When silver gold sulfide (AgAuS3) (P21/c) is calculated with r2SCAN meta-GGA, the effective mass of holes at 18° to the a-axis is 1.2 m_e, the hole mass 18° off the ab-plane normal is 2.7 m_e and the m_h* (∥ b) is 3.8 m_e.
We ran r2SCAN meta-GGA on rubidium gold oxide (RbAuO2) (Cmcm) and found that its effective hole mass along the crystallographic c axis is 0.94 m_e, its m_h* (∥ b) is 14 m_e and its hole effective mass along a is 22 m_e.
When potassium terbium oxide (KTbO2) (R-3m) is calculated with r2SCAN meta-GGA, the ab-plane hole mass is 1.5 m_e and the effective hole mass along the crystallographic c axis is 7.0 m_e.
We ran r2SCAN+rVV10 on cesium silver cadmium bromide (Cs3AgCd2Br8) (P-3m1) and found that its ab-plane hole mass is 1.9 m_e and its effective hole mass along the crystallographic c axis is 39 m_e.
We ran r2SCAN meta-GGA on MgSb2O6 (P42/mnm) and found that its ab-plane hole mass is 1.5 m_e and its effective hole mass along the crystallographic c axis is 1.9 m_e.
When barium nickel zirconium sulfide (Ba2NiZrS5) (Cmc21) is calculated with r2SCAN+rVV10, the hole effective mass along a is 0.34 m_e, the effective hole mass along the crystallographic c axis is 1.9 m_e and the m_h* (∥ b) is 2.3 m_e.
When C6 N9 Nd1 (Cmcm) is calculated with r2SCAN meta-GGA, the effective hole mass along the crystallographic c axis is 5.9 m_e, the hole effective mass along a is 6.6 m_e and the m_h* (∥ b) is 50 m_e.
We ran r2SCAN meta-GGA on samarium ruthenium oxide (Sm6RuO12) (R-3) and found that its ab-plane hole mass is 3.9 m_e and its effective hole mass along the crystallographic c axis is 4.7 m_e.